DFT results

With DFT-r2SCAN, we obtain for Mn₃As₂ [#12] an average atomic basin volume of manganese from Bader analysis of 12.7 Å3 and an average atomic basin volume of arsenic from Bader analysis of 23.7 Å3.
With r2SCAN+rVV10, we obtain for C8H10MnN4O6 [P21/c] an average atomic basin volume of manganese from Bader analysis of 10.5 Å3, an average atomic basin volume of carbon from Bader analysis of 9.0 Å3, an average atomic basin volume of oxygen from Bader analysis of 16.4 Å3, an average atomic basin volume of nitrogen from Bader analysis of 12.3 Å3 and an average atomic basin volume of hydrogen from Bader analysis of 3.3 Å3.
With DFT-r2SCAN, we obtain for BaAg₆In₄ [#174] an average atomic basin volume of barium from Bader analysis of 28.2 Å3, an average atomic basin volume of silver from Bader analysis of 21.6 Å3 and an average atomic basin volume of indium from Bader analysis of 22.9 Å3.
With DFT-r2SCAN, we obtain for Ba2La4Ti5O18 [R3m] an average atomic basin volume of barium from Bader analysis of 19.6 Å3, an average atomic basin volume of lanthanum from Bader analysis of 17.9 Å3, an average atomic basin volume of titanium from Bader analysis of 6.8 Å3 and an average atomic basin volume of oxygen from Bader analysis of 12.0 Å3.
With DFT-r2SCAN, we obtain for NaAg₂LuF₈ [#97] an average atomic basin volume of sodium from Bader analysis of 8.1 Å3, an average atomic basin volume of silver from Bader analysis of 15.5 Å3, an average atomic basin volume of lutetium from Bader analysis of 11.3 Å3 and an average atomic basin volume of fluorine from Bader analysis of 13.5 Å3.
With r2SCAN+U, we obtain for Co3(C2O4)(SeO3)2 [C2/m] an average atomic basin volume of cobalt from Bader analysis of 9.6 Å3, an average atomic basin volume of carbon from Bader analysis of 5.3 Å3, an average atomic basin volume of selenium from Bader analysis of 16.2 Å3 and an average atomic basin volume of oxygen from Bader analysis of 13.7 Å3.
With r2SCAN+U, we obtain for ZnUF₆ [#12] an average atomic basin volume of zinc from Bader analysis of 8.5 Å3, an average atomic basin volume of uranium from Bader analysis of 17.8 Å3 and an average atomic basin volume of fluorine from Bader analysis of 16.7 Å3.
With r2SCAN+rVV10, we obtain for LaSbS₂Br₂ [#14] an average atomic basin volume of lanthanum from Bader analysis of 20.7 Å3, an average atomic basin volume of antimony from Bader analysis of 25.8 Å3, an average atomic basin volume of sulfur from Bader analysis of 26.1 Å3 and an average atomic basin volume of bromine from Bader analysis of 34.8 Å3.
With DFT-r2SCAN, we obtain for K₄Zn₂GeSi [#38] an average atomic basin volume of potassium from Bader analysis of 24.6 Å3, an average atomic basin volume of zinc from Bader analysis of 29.4 Å3, an average atomic basin volume of germanium from Bader analysis of 44.9 Å3 and an average atomic basin volume of silicon from Bader analysis of 43.9 Å3.
With DFT-r2SCAN, we obtain for Ag8InAl2 [P-1] an average atomic basin volume of silver from Bader analysis of 19.5 Å3, an average atomic basin volume of indium from Bader analysis of 19.2 Å3 and an average atomic basin volume of aluminum from Bader analysis of 10.1 Å3.
With DFT-r2SCAN, we obtain for YMgPt₂ [#123] an average atomic basin volume of yttrium from Bader analysis of 13.8 Å3, an average atomic basin volume of magnesium from Bader analysis of 5.5 Å3 and an average atomic basin volume of platinum from Bader analysis of 27.3 Å3.
With DFT-r2SCAN, we obtain for CaPd₆Bi₂ [#164] an average atomic basin volume of calcium from Bader analysis of 13.3 Å3, an average atomic basin volume of palladium from Bader analysis of 18.6 Å3 and an average atomic basin volume of bismuth from Bader analysis of 22.4 Å3.
With DFT-r2SCAN, we obtain for Hf₄NiCuP₂ [#6] an average atomic basin volume of hafnium from Bader analysis of 14.4 Å3, an average atomic basin volume of nickel from Bader analysis of 16.8 Å3, an average atomic basin volume of copper from Bader analysis of 16.9 Å3 and an average atomic basin volume of phosphorus from Bader analysis of 19.4 Å3.
With r2SCAN+U, we obtain for Co₂CrTi₃(PO₄)₆ [#146] an average atomic basin volume of cobalt from Bader analysis of 10.8 Å3, an average atomic basin volume of chromium from Bader analysis of 7.6 Å3, an average atomic basin volume of titanium from Bader analysis of 7.2 Å3, an average atomic basin volume of phosphorus from Bader analysis of 2.8 Å3 and an average atomic basin volume of oxygen from Bader analysis of 15.1 Å3.
With r2SCAN+rVV10, we obtain for C₁₈H₂₄CuN₁₂O₁₀V₂ [#2] an average atomic basin volume of copper from Bader analysis of 9.5 Å3, an average atomic basin volume of vanadium from Bader analysis of 7.1 Å3, an average atomic basin volume of carbon from Bader analysis of 10.6 Å3, an average atomic basin volume of oxygen from Bader analysis of 14.4 Å3, an average atomic basin volume of nitrogen from Bader analysis of 13.6 Å3 and an average atomic basin volume of hydrogen from Bader analysis of 5.1 Å3.
With r2SCAN+U, we obtain for Mn₅Si₂O₁₀ [#14] an average atomic basin volume of manganese from Bader analysis of 9.5 Å3, an average atomic basin volume of silicon from Bader analysis of 2.8 Å3 and an average atomic basin volume of oxygen from Bader analysis of 13.9 Å3.
Calculations on NiHfTe [Cmcm] with r2SCAN+rVV10 yield an average atomic basin volume of nickel from Bader analysis of 14.5 Å3, an average atomic basin volume of hafnium from Bader analysis of 14.1 Å3 and an average atomic basin volume of tellurium from Bader analysis of 34.6 Å3.
With DFT-r2SCAN, we obtain for ScFe₄Sb₁₂ [#204] an average atomic basin volume of scandium from Bader analysis of 14.5 Å3, an average atomic basin volume of iron from Bader analysis of 13.3 Å3 and an average atomic basin volume of antimony from Bader analysis of 26.4 Å3.
Calculations on Gd6UO12 [R-3] with DFT-r2SCAN yield an average atomic basin volume of gadolinium from Bader analysis of 14.7 Å3, an average atomic basin volume of uranium from Bader analysis of 14.5 Å3 and an average atomic basin volume of oxygen from Bader analysis of 14.7 Å3.
With DFT-r2SCAN, we obtain for Na₄CuAgP₂ [#12] an average atomic basin volume of sodium from Bader analysis of 10.1 Å3, an average atomic basin volume of copper from Bader analysis of 21.2 Å3, an average atomic basin volume of silver from Bader analysis of 28.1 Å3 and an average atomic basin volume of phosphorus from Bader analysis of 36.8 Å3.
Calculations on Ni6SiS2 [I4mm] with DFT-r2SCAN yield an average atomic basin volume of nickel from Bader analysis of 10.3 Å3, an average atomic basin volume of silicon from Bader analysis of 10.8 Å3 and an average atomic basin volume of sulfur from Bader analysis of 17.4 Å3.
With r2SCAN+U, we obtain for CsRbNpO₄ [#107] an average atomic basin volume of cesium from Bader analysis of 34.2 Å3, an average atomic basin volume of rubidium from Bader analysis of 26.5 Å3, an average atomic basin volume of neptunium from Bader analysis of 14.0 Å3 and an average atomic basin volume of oxygen from Bader analysis of 15.6 Å3.
Calculations on MnCr₂AsO₈ [#65] with r2SCAN+U yield an average atomic basin volume of manganese from Bader analysis of 6.7 Å3, an average atomic basin volume of chromium from Bader analysis of 7.0 Å3, an average atomic basin volume of arsenic from Bader analysis of 5.9 Å3 and an average atomic basin volume of oxygen from Bader analysis of 10.8 Å3.
Calculations on BiZrS2 [R-3m] with DFT-r2SCAN yield an average atomic basin volume of bismuth from Bader analysis of 33.2 Å3, an average atomic basin volume of zirconium from Bader analysis of 12.8 Å3 and an average atomic basin volume of sulfur from Bader analysis of 25.9 Å3.
Calculations on Sr₃In₈Ga₃ [#71] with DFT-r2SCAN yield an average atomic basin volume of strontium from Bader analysis of 20.9 Å3, an average atomic basin volume of indium from Bader analysis of 29.6 Å3 and an average atomic basin volume of gallium from Bader analysis of 24.3 Å3.
Calculations on Tl₄Ce₃InSe₈ [#166] with r2SCAN+rVV10 yield an average atomic basin volume of thallium from Bader analysis of 31.4 Å3, an average atomic basin volume of cerium from Bader analysis of 21.2 Å3, an average atomic basin volume of indium from Bader analysis of 18.5 Å3 and an average atomic basin volume of selenium from Bader analysis of 34.0 Å3.
Calculations on ScBr₄ [#12] with r2SCAN+rVV10 yield an average atomic basin volume of scandium from Bader analysis of 10.2 Å3 and an average atomic basin volume of bromine from Bader analysis of 37.1 Å3.
With DFT-r2SCAN, we obtain for Pt12AuSb3 [P4/mmm] an average atomic basin volume of platinum from Bader analysis of 16.9 Å3, an average atomic basin volume of gold from Bader analysis of 16.1 Å3 and an average atomic basin volume of antimony from Bader analysis of 15.0 Å3.
With DFT-r2SCAN, we obtain for Pd₁₃Tl₉ [#164] an average atomic basin volume of palladium from Bader analysis of 17.4 Å3 and an average atomic basin volume of thallium from Bader analysis of 20.0 Å3.
With DFT-r2SCAN, we obtain for MgAg₂Cd [#225] an average atomic basin volume of magnesium from Bader analysis of 6.3 Å3, an average atomic basin volume of silver from Bader analysis of 23.6 Å3 and an average atomic basin volume of cadmium from Bader analysis of 19.6 Å3.
Calculations on FrSc₅Se₈ [#12] with r2SCAN+rVV10 yield an average atomic basin volume of francium from Bader analysis of 39.5 Å3, an average atomic basin volume of scandium from Bader analysis of 10.7 Å3 and an average atomic basin volume of selenium from Bader analysis of 33.6 Å3.
With DFT-r2SCAN, we obtain for SrIrGe [#194] an average atomic basin volume of strontium from Bader analysis of 19.1 Å3, an average atomic basin volume of iridium from Bader analysis of 30.6 Å3 and an average atomic basin volume of germanium from Bader analysis of 21.2 Å3.